DFT results

With r2SCAN, we obtain for HfTi2N3 (C2/c) an enthalpy of formation of -1.9 eV per atom. With r2SCAN, we obtain for Ta4W5 (I4/mmm) a bulk modulus B0 of 262 GPa.